According to optB88-vdW//rev-vdW-DF2, the reaction CHNH2* → CNH2* + H* on Mo(110) (remark: not checked against measurements) has a Δ$_r$E for separately adsorbed species of -0.54 eV.
According to RPBE//rev-vdW-DF2, the conversion of adsorbed RuOF$_4$ and adsorbed hydrogen into adsorbed RuOF$_3$ and adsorbed HF on Ru(0001) (remark: this method puts whole depositions too far uphill) has a Δ$_r$E for separately adsorbed species of 0.01 eV.
At the r2SCAN+rVV10//rev-vdW-DF2 level, Al–CH$_3$ bond cleavage in adsorbed Al(CH$_3$) to give adsorbed fragments on W(110) (remark: this method puts whole depositions too far uphill) shows a Δ$_r$E for separately adsorbed species of -0.17 eV.
According to optB88-vdW//r2SCAN+rVV10, the reaction O-H* + Ru(acac)3 → O-Ru(acac)2* + Hacac (Ru(acac)3 = tris(acetylacetonato)ruthenium) at a full inhibitor layer of acetic acid (bound by AcOH + OH* → C2H3O2* + H2O; 3.4 per nm²) on a-SiO$_2$ with a surface OH coverage of 4.1 per nm² (1.45 nm² supercell) (remark: not checked against measurements; one patch of a glass that a learned potential made; the slab has a lower form) has an energy change of reaction from isolated reactants to adsorbed products of 0.18 eV and an energy of the separated products relative to the separated reactants of 0.69 eV.
At the rev-vdW-DF2 level, metal–ligand bond scission on Rh(111) (Rh(cyclo[C(CHCH$_3$)CHCHCHCH])(cod)* → Rh(cod)* + cyclo[C(CHCH$_3$)CHCHCHCH]*) (cod: 1,5-cyclooctadiene) (remark: this method puts whole depositions too far uphill) shows a Δ$_r$E for separately adsorbed species of -0.70 eV.